Simulation summary

[r²SCAN+rVV10] Sc7MoBr12 (space group R-3): enthalpy of formation = -1.53 eV atom⁻¹
[r²SCAN+rVV10] InBiSe3 (space group R3m, no. 160): ε_static (point-charge screening) = 34.2